Calculated properties

Crystal  Symmetry  System  Method  Remark  Result
rutile tin(IV) oxide  -  nitrogen incorporated on the oxygen sublattice, charge -1, atom: Sn with 1 N at 2.01 Å and 5 O at 2.09 to 2.10 Å, 2.0 Å from the defect  r²SCAN ΔSCF  such values missed their lab check, which had only other elements  Sn 3d core-level binding energy shift from the defect-free crystal -0.88 eV; initial-state Sn 3d binding-energy shift with respect to the pristine crystal -0.78 eV; final-state contribution to the Sn 3d core-level shift relative to the perfect crystal -0.10 eV
monoclinic hafnium(IV) oxide  -  tin incorporated on the hafnium sublattice paired with tin incorporated on the hafnium sublattice, charge 0, atom: Sn with 7 O at 2.04 to 2.41 Å, part of the defect  HSE06 ΔSCF on r²SCAN geometries  such values missed their lab check, which had only other elements  Sn 3d core-level shift with respect to Sn_Hf in the 0 charge state -0.07 eV
wurtzite zinc monoxide  P6₃mc, No. 186  tin incorporated on the zinc sublattice paired with indium incorporated on the zinc sublattice, charge +1, atom: Sn with 4 O at 2.06 to 2.20 Å, part of the defect  HSE06 ΔSCF on r²SCAN geometries  such values missed their lab check, which had only other elements  Sn 3d core-level shift with respect to Sn_Zn in the +2 charge state -2.14 eV
diamond cubic elemental silicon  Fd3̄m, No. 227  interstitial lithium paired with a substitutional tin atom, charge +1, atom: Sn with 4 Si at 2.52 to 2.58 Å and 1 Li at 2.78 Å, part of the defect  PBEsol ΔSCF on r²SCAN geometries  such values missed their lab check, which had only other elements; one k-point can split like atoms by about 0.3 eV  Sn 3d core-level shift with respect to Sn_Si in the 0 charge state 0.39 eV
α-quartz SiO2  P3221  Sn on Si's site next to a vacancy of O, charge +2, atom: Sn with 5 O at 1.88 to 2.44 Å, part of the defect  r²SCAN ΔSCF  such values missed their lab check, which had only other elements; an unsure alignment  Sn 3d core-level shift with respect to Sn_Si in the 0 charge state 2.09 eV; Sn 3d BE shift due to initial-state effects, relative to the Sn-on-Si defect at q = 0 2.29 eV